Calculated properties

## cadmium nickel oxide (Cd$_2$NiO$_3$) (P$\bar{3}$m1)
HSE03 results
magnetic moment per atom: 0.33 μB per atom

## Ru$_2$Co$_3$Ga intermetallic (Cmmm)
r2SCAN-L results
calculated energy band gap: 0.00 eV

## ordered Hf$_{0.75}$Zr$_{0.25}$Cu (P4/mmm)
MACE-MPA-0 (machine-learned potential) results
bulk modulus B: 116 GPa

## Co$_4$Pd$_3$Ru intermetallic (Immm)
PBEsol+DMFT results
maximum dynamically screened moment of a d shell in the paramagnetic state: 1.541 Bohr magnetons
instantaneous d-shell moment (maximum over sites): 1.862 Bohr magnetons
m*/m$_{band}$: 4.206

## iron cobalt aluminum silicide (Fe$_2$Co$_2$Al$_3$Si) (P4/mmm), +2% uniaxial strain along [001], other dimensions held
GGA-PBEsol results
average DOS within approximately ±0.2 eV of the Fermi level: 0.828 states/eV per atom
spin polarization near the Fermi level: -32.07 %
largest single-site spin moment (m$_{max}$): 0.453 Bohr magnetons
E$_{strain}$: 4.401 meV per atom
stress along the uniaxial loading direction (positive for tension): 6.137 GPa

## terbium platinum phosphide (TbPtP) (F$\bar{4}$3m)
PET-OMat-S (machine-learned potential) results
arithmetic mean of the Voigt and Reuss shear moduli: 15.33 GPa
Young's modulus E in the Hill approximation: 44.07 GPa
C11: 161.5 GPa
C12: 96.39 GPa
C44: 8.76 GPa
Poisson's ratio ν$_H$ in the Hill approximation: 0.438

## iron titanium silicide (Fe$_4$TiSi$_3$) (P4/mmm), -2% biaxial strain in the (001) plane
TPSS results
calculated energy band gap: 0.00 eV

## Co2Pd2GeSi (P4mm)
r²SCAN results
remark: doubtful; without LO-TO splitting
maximum zone-center phonon frequency (no LO-TO splitting): 420 cm-1

## TaWMo3 (Cm), -3.6% biaxial strain in the (001) plane, other dimensions held
MACE-MPA-0 (machine-learned potential) results
E$_{strain}$: 106.6 meV per atom
mean in-plane normal stress in the tension-positive convention: -32.35 GPa

## Co3Rh3Pt2 (Pmm2), on the lattice of Fe3Co3Pt2
r²SCAN results
magnetic moment per atom: 1.15 μB per atom

## hexagonal CrSi$_2$, +0.75% biaxial strain in the (0001) plane
WC results
E$_{strain}$: 1.635 meV per atom
mean in-plane normal stress in the tension-positive convention: 3.135 GPa

## HgPbSe (P4/nmm)
GGA-PBEsol results
calculated energy band gap: 0.00 eV

## ordered GaI$_{0.5}$Br$_{0.5}$ (C2/m), -2.4% biaxial strain in the (001) plane, other dimensions held
HSE06+D3 results
average nearest-neighbor distance: 2.530 Å
smallest first-neighbour distance of bromine: 2.546 Å
distance from bromine to the furthest atom in its first coordination sphere: 2.547 Å

## CrRu$_6$Sn intermetallic (P4/mmm)
MS1 results
ΔH$_f$: 0.18 eV atom⁻¹

## C6H12Se2 (P-1), at 0.5 GPa
r2SCAN+D3(BJ) results
average volume per atom: 9.8 A^3/atom

## Ir$_5$CoAl$_4$ intermetallic (P4/mmm), -1% biaxial strain in the (001) plane
GGA-PBEsol results
(001) out-of-plane strain: 1.348 %

## TaAlN (P4/nmm)
LDA results
remark: doubtful: it includes the strain energy of another functional's geometry
ΔH$_f$: -0.83 eV atom⁻¹

## NiCo2Ga3 (P4/mmm)
MS1 results
ΔH$_f$: -0.35 eV atom⁻¹

## Cd$_3$BeSeTe$_3$ (P3m1)
PET-OMat-S (machine-learned potential) results
bulk modulus B: 40 GPa

## RbSbV2O6 (I-42m)
LAK results
average DOS within approximately ±0.2 eV of the Fermi level: 0.357 states/eV per atom
spin polarization near the Fermi level: 100 %
largest single-site spin moment (m$_{max}$): 1.115 Bohr magnetons

## MnFeCo$_4$Ga$_2$ intermetallic (R3m), +3.6% biaxial strain in the (11-20) plane
GGA-PBEsol results
average DOS within approximately ±0.4 eV of the Fermi level: 0.649 states/eV per atom
spin polarization near the Fermi level: 18.89 %
largest single-site spin moment (m$_{max}$): 2.872 Bohr magnetons
E$_{strain}$: 33.04 meV per atom
mean in-plane normal stress in the tension-positive convention: 12.05 GPa

## sodium lithium rhodium sulfide (NaLi$_2$Rh$_3$S$_6$) (R$\bar{3}$), +0.8% uniaxial strain along [0001]
r²SCAN results
remark: doubtful
effective mass of electrons: 0.61 m_0

## NbSiC$_2$ (R3m)
HSE results
remark: doubtful: it includes the strain energy of another functional's geometry
ΔH$_f$: 0.10 eV atom⁻¹

## AuCuFe2O4 (P-6m2), -1.2% biaxial strain in the (0001) plane
PET-OMat-S (machine-learned potential) results
E$_{strain}$: 2.482 meV per atom
mean in-plane normal stress in the tension-positive convention: -2.701 GPa